Simulation summary

Q: What does G₀W₀@r2SCAN give for ZnMnFe4O8 [F-43m]?
A: The smallest same-spin direct gap from G0W0 on top of r²SCAN is 1.68 eV, the CBM exchange splitting ΔEex (G₀W₀/r²SCAN) is 1.79 eV, the r2SCAN+G0W0 band gap is 1.68 eV and the energy separation between the spin-up and spin-down valence band maxima in single-shot GW starting from r2SCAN is 0.25 eV.